DFT results

r2SCAN+rVV10//rev-vdW-DF2 run on reaction Ir(EtCp)(cod)* + O* → Ir(cyclo[CCH2CH2CHCHCH2CH2CH])(EtCp)* + OH* on Ir(100), cod: 1,5-cyclooctadiene (remark: this method puts whole depositions too far uphill; an adsorbate's ring lies on the surface, and has nearly left its metal) finished: reaction energy at infinite separation of the adsorbed species = -4.01 eV
rev-vdW-DF2 run on reaction Hf(N(CH3)2)3(Cp)* → Hf(N(CH3)2)3* + (Cp)* on Si-terminated HfSi(210) (axes b < c < a) (remark: this method puts whole depositions too far uphill) finished: reaction energy at infinite separation of the adsorbed species = -1.59 eV
rev-vdW-DF2 run on reaction Rh(EtCp)(cod)* + O* → Rh(cod)* + cyclo[C(CH2CH3)CH(O)CHCHCH]* on Rh(100), cod: 1,5-cyclooctadiene (remark: this method puts whole depositions too far uphill; an adsorbed state has a lower form, perhaps behind a barrier) finished: reaction energy at infinite separation of the adsorbed species = -1.83 eV
r2SCAN on r2SCAN+rVV10 geometries run on La2Si2O7 (amorphous), reaction La-O + HBr → La-Br + H-O of one molecule with one La-O bond, for one 2.4 Å bond chosen for a low-energy transition state, attacked La bonded to 9 O, leaving O bonded to 1 Si and 2 La at 103° and 134° to that bond (remark: the same calculation in r2SCAN+rVV10 missed its lab check on reaction energies; a learned potential made the glass; other bonds change too; the search is unsure in glasses with a metal; the molecule falls apart with no barrier; the attacked bond doesn't fully break) finished: ΔE_rxn (vs. free molecule + empty glass, negative = favourable) = -1.17 eV
r2SCAN on r2SCAN+rVV10 geometries run on GeS2 (amorphous), reaction Ge-S + HCl → Ge-Cl + H-S of one molecule with one Ge-S bond, typical-bond average, N = 3 (remark: the same calculation in r2SCAN+rVV10 missed its lab check on reaction energies; a learned potential made the glass) finished: ΔE_rxn (vs. free molecule + empty glass, negative = favourable) = 0.29 eV
rev-vdW-DF2 on r2SCAN+rVV10 geometries run on La2Hf2O7 (amorphous), reaction La-O + HF → La-F + H-O of one molecule with one La-O bond, for one 2.43 Å bond chosen for a low-energy transition state, attacked La bonded to 5 O, leaving O bonded to 1 Hf and 2 La at 118° and 129° to that bond (remark: the same calculation in r2SCAN+rVV10 missed its lab check on reaction energies; a learned potential made the glass; other bonds change too; the search is unsure in glasses with a metal; the molecule falls apart with no barrier; the attacked bond doesn't fully break) finished: ΔE_rxn (vs. free molecule + empty glass, negative = favourable) = -1.59 eV
r2SCAN+rVV10 run on (110)-oriented IrO2 with a clean surface, etch step *OH + *OH → *O + H2O(g) (H2O forming from OH and a neighbouring OH; once the site has reacted with 2 HBr), 1.20 nm² supercell (remark: not checked against measurements; the initial surface may have a lower form) finished: reaction energy excluding product desorption = 1.48 eV
optB88-vdW//rev-vdW-DF2 run on the reaction H2* → 2 H* on Ru(0001) precovered with 3.1 Me-amd per nm², 1.59 nm² cell, Me-amd: N,N'-dimethylacetamidinate (remark: not checked against measurements; an adsorbed state may be short-lived) finished: reaction energy at infinite separation of the adsorbed species = -0.79 eV
RPBE//r2SCAN+rVV10 run on (110) surface of RuAl with 1.0 terrace Cl per nm², etch step *RuCl3 + *Cl → RuCl4(g) (the Ru is an adatom, and takes Cl from the terrace), 1.00 nm² supercell (remark: not checked against measurements; its electronic state is in doubt; r2SCAN+rVV10's magnetism here may be an artefact) finished: reaction energy to the adsorbed product in its lowest form found = -0.40 eV
r2SCAN+rVV10 run on F-terminated α-Al2O3(0001) (15.3 F/nm²), ligand transfer F* + SiCl4 → Cl* + SiFCl3, which hands Cl to a top Al atom (originally bonded to 3 O and 3 F; already with 2 Cl in place of as many F), 1.37 nm² supercell (remark: not checked against measurements; a state may be metastable) finished: reaction energy with the surface in its lowest-energy configuration found, separated reactants to separated products = 0.89 eV
RPBE//rev-vdW-DF2 run on dissociation of adsorbed MoOCl into adsorbed MoO and Cl on Mo/Si-terminated tetragonal MoSi2(110) (remark: this method puts whole depositions too far uphill) finished: reaction energy at infinite separation of the adsorbed species = 1.22 eV
optB88-vdW//rev-vdW-DF2 run on breakdown of CH3OH* into CH3* and OH* on an Mo(110) surface carrying a preadsorbed Cl layer of 5.3 atoms per nm², supercell area of 1.12 nm² (remark: not checked against measurements; the layer rearranges into a higher form than its reference, and a lower one may exist) finished: reaction energy at infinite separation of the adsorbed species = -1.15 eV
r2SCAN+rVV10//rev-vdW-DF2 run on CHCHC* → CHC* + CH* on Si/Ti-terminated Ti5Si3(0001) (remark: not checked against measurements; run without spin, with rev-vdW-DF2's change with spin added; the program warned about an electronic state) finished: reaction energy at infinite separation of the adsorbed species = -0.98 eV
RPBE//r2SCAN+rVV10 run on bare GaAs(110), etch step (*As)2(*AsBr)GaBr → the surface without it + GaBr(g) (GaBr leaving; once the site has reacted with 1 Br2), 1.35 nm² cell (remark: not checked against measurements; it's only for a move to another site) finished: reaction energy to the adsorbed final state, before desorption = 0.84 eV
RPBE//rev-vdW-DF2 run on Zr(C2H4)Br3* → ZrBr3* + C2H4* on aluminum-terminated D0₂₃-phase ZrAl3(110) (remark: this method puts whole depositions too far uphill) finished: reaction energy at infinite separation of the adsorbed species = 0.28 eV
RPBE//rev-vdW-DF2 run on reaction AlH(CH3)2* → AlH(CH3)* + CH3* on Al/Ni-terminated NiAl(110) precovered with 3.2 PF3 per nm², supercell area of 0.94 nm² (remark: this method puts whole depositions too far uphill) finished: reaction energy at infinite separation of the adsorbed species = -0.17 eV
RPBE//rev-vdW-DF2 run on ligand dissociation Al(acac)(CH3)2* → Al(acac)(CH3)* + CH3* on the Ni(111) surface, acac: acetylacetonate (remark: this method puts whole depositions too far uphill; a pose with a barely broken bond is lower) finished: reaction energy at infinite separation of the adsorbed species = -0.55 eV
rev-vdW-DF2//r2SCAN+rVV10 run on (0001) face of β-Si3N4 bearing 6.0 NH2 and 6.0 NH per 100 Å², reaction N-H* + N-Si(NH2)3* → (N)2Si(NH2)2* + NH3 (condensation; following N-H* + SiCl4 → N-SiCl3* + HCl and then N-SiCl3* + NH3 → N-SiCl2(NH2)* + HCl and then N-SiCl2(NH2)* + NH3 → N-SiCl(NH2)2* + HCl and then N-SiCl(NH2)2* + NH3 → N-Si(NH2)3* + HCl; the grafted Si is bonded to one NH of the surface), cell area 1.50 nm² (remark: not checked against measurements; the by-product is still bonded) finished: ΔE_rxn to the adsorbed products, prior to product desorption = 1.64 eV
rev-vdW-DF2 run on surface reaction Pt(C2H5)F5_ads → PtF5_ads + C2H5_ads over Pt(111) (remark: this method puts whole depositions too far uphill) finished: reaction energy at infinite separation of the adsorbed species = 0.16 eV
r2SCAN+rVV10//rev-vdW-DF2 run on reaction CH4* → CH3* + H* on Ni/Si-terminated NiSi(111) precovered with 5.2 CH3 per nm², supercell area of 1.16 nm² (remark: not checked against measurements) finished: reaction energy at infinite separation of the adsorbed species = 0.81 eV
r2SCAN+rVV10//rev-vdW-DF2 run on reaction of adsorbed Hf(NH3)I4 to give adsorbed Hf(NH2)(HI)I3 on a slab of HfN(100) terminated by Hf/N (remark: this method puts whole depositions too far uphill) finished: reaction energy at infinite separation of the adsorbed species = 1.45 eV
optB88-vdW//rev-vdW-DF2 run on elementary step MoBr4* + SiI3* → MoBr3* + SiBrI3* on Si-terminated Mo5Si3(110) (remark: this method puts whole depositions too far uphill) finished: reaction energy at infinite separation of the adsorbed species = -1.68 eV
r2SCAN+rVV10//rev-vdW-DF2 run on SiI2CH2CHCH2(a) → SiICH2CHCH2(a) + I(a) on CoSi2(110)-Co/Si (remark: not checked against measurements; the surface itself rearranges) finished: reaction energy at infinite separation of the adsorbed species = -0.20 eV
r2SCAN+rVV10 run on Si(100)-(2×1), with one Cl on each dimer atom, etch step (*O)2(*SiCl)SiCl + Cl(g) → (*O)2SiCl2 + *SiCl• (Cl• breaking the Si-Si dimer bond; O inserted in two of its back bonds), 1.18 nm² cell (remark: not checked against measurements; its electronic state is in doubt; without the halogen atom's spin-orbit coupling) finished: reaction energy ΔE_r from the isolated reactants to the product = -2.10 eV